First-principles data

| formula | symmetry | case | theory | result |
|---|---|---|---|---|
| monoclinic In3Se2S2 | #12 | (010)-oriented surface, 7.7 Å thick layer | HSE06 | electron affinity 3.6 eV |
| monoclinic HfNbS2Te2 | #10 | free-standing 2D crystal, 2 monolayers | r2SCAN+D3(BJ) | electronic density of states near the Fermi level (within about 0.2 eV) 0.546 states/eV per atom |